Compound  Symmetry  System  Theory  Remark  Result
hexagonal SiC  P6$_3$mc  substitutional P on the Si site at the C core of the basal 30° Shockley partial dislocation, 4H polytype, Burgers vector 1/3⟨1-100⟩, line along ⟨11-20⟩, glide plane (0001), core structure: glide set, with its core atoms paired along the line, one defect per 12.3 Å of line  DFT (r2SCAN)  not checked against measurements  Fermi level above the bulk VBM at which the defect at the core changes between charge states +1 and 0 1.11 eV; Fermi level above the bulk VBM at which the defect at the core changes between charge states 0 and -1 1.52 eV
cubic Si  Fd-3m  V substituting for Si at the Lomer dislocation, Burgers vector 1/2⟨110⟩, line along ⟨110⟩, glide plane (001), core structure: 5/7 ring, one defect per 15.4 Å of line  DFT (r2SCAN)  not checked against measurements; the crystal between the cell's cores is strongly sheared  charge transition level ε(0/-1) in the bulk, relative to the VBM 0.10 eV
cubic GaAs  F-43m  arsenic on the gallium sublattice at the Ga-core 90° Shockley partial dislocation, Burgers vector 1/6⟨112⟩, line along ⟨110⟩, glide plane (111), core structure: glide set, with the double-period reconstruction, one defect per 16.0 Å of line  HSE06 on r2SCAN geometries  not checked against measurements; includes the potential of a charged line, which depends on the cell  Fermi level above the bulk VBM at which the defect at the core changes between charge states +2 and +1 0.86 eV